DFT results

Formula, System, Functional, Result
[Au(C₃H₂O₄)₂]⁻ anion in water, "square planar, singlet, ligand bound by 4 carboxyl O; ligand, in any protonation state: malonate", ωB97M-V/SMD//B3LYP-D4 with no outer waters, Wiberg bond order of the Au–O(carboxyl) bond 0.41
aqueous [Au(C3H2O4)(OH)]²⁻, "linear, singlet, ligand bound by 1 carboxyl O; ligand, in any protonation state: malonate", ωB97M-V/SMD//B3LYP-D4 with no outer waters, Wiberg bond order of the Au–O(carboxyl) bond 0.33; WBO(Au–OH) 0.44